{"formula": "rhombohedral LiLaI₂", "sg": "R-3m, rhombohedral", "xc": "r2SCAN+rVV10", "spin polarization of the current (negative for minority spin) [%]": 0.0, "square root of the Fermi-surface average of v_F² [10⁵ m/s]": 4.85, "ħω_p (minimum over directions) [eV]": 0.68, "ρ × λ [10⁻¹⁶ Ω m²]": 42.7, "ρ_0λ along the optimal transport axis [10⁻¹⁶ Ω m²]": 29.4, "resistivity scaling figure of merit ρ_0 × λ (worst axis) [10⁻¹⁶ Ω m²]": 463.6}
{"formula": "orthorhombic nickel monosilicide", "sg": "Pmmn, orthorhombic", "xc": "phonons alone in PBEsol, at 300 K", "electron mean free path λ (300 K) [nm]": 14.9}
{"formula": "hexagonal LaPt₂B", "sg": "P6₂22, hexagonal", "xc": "r2SCAN+rVV10", "calculated density [g/cm^3]": 12.80, "signed distance to the hull of all other phases (positive above) [meV per atom]": -6, "cohesion energy [eV/atom]": 6.68, "D(E_F) [per eV per atom]": 0.27}
{"formula": "orthorhombic Ba₂WO₅", "sg": "Pnma, orthorhombic", "xc": "r²SCAN", "ε_∞": 4.22, "wavenumber of the lowest optical phonon at the Γ point [1/cm]": 34, "maximum zone-center phonon frequency with LO-TO splitting [1/cm]": 846, "mean polar phonon frequency [1/cm]": 35}
{"formula": "CaPdPb", "sg": "P-62m", "xc": "PBE", "net spin moment [μB per atom]": 0.00}
{"formula": "orthorhombic boron thiophosphate", "sg": "I222, orthorhombic", "xc": "r2SCAN+rVV10", "calculated density [g/cm^3]": 2.17, "cohesion energy [eV/atom]": 4.05, "experiment": "density 1.98 g/cm³ (α, orthorhombic, experimental, not X-ray)"}
{"formula": "monoclinic thallium(I) triiodide", "sg": "C2/m, monoclinic", "case": "gap: HSE06, wavelength: 589, thickness: 500", "xc": "r2SCAN+rVV10 with independent particles and HSE06's gap, at long wavelengths", "index of refraction n(λ → ∞) at the independent-particle level": 3.14, "IPA birefringence Δn(0) in the static limit": 2.413}
{"formula": "orthorhombic K₂SiAs₂", "sg": "Ibam, orthorhombic", "xc": "an independent-particle absorption spectrum (r2SCAN+rVV10, shifted to HSE06's gap)", "remark": "by direct transitions alone, 0.44 eV above the indirect gap", "photon energy at which the absorption coefficient reaches 1 μm⁻¹ [eV]": 2.15}
{"formula": "orthorhombic silver gallate", "sg": "Pna2₁, orthorhombic", "xc": "at 0 K, r2SCAN", "maximum r_ij^S [pm/V]": 16.24, "maximum clamped electro-optic figure of merit n³r [pm/V]": 172.9, "largest clamped electro-optic figure of merit n³r/ε with ε along the field [pm/V]": 16.07}
{"formula": "PbZn19Sn2S19", "sg": "P3m1", "case": "wavelength: 555, thickness: 200", "xc": "r2SCAN, from the optical spectrum", "ω_p,intra [eV]": 2.12}
{"formula": "rhombohedral Tl₂SrO₂", "sg": "R-3m, rhombohedral", "xc": "r²SCAN", "mean atomic volume [Å3/atom]": 21.3}
{"formula": "hexagonal Y₅In₃", "sg": "P6₃/mcm, hexagonal", "xc": "r2SCAN, from the Fermi surface", "mean intraband plasma frequency [eV]": 1.63}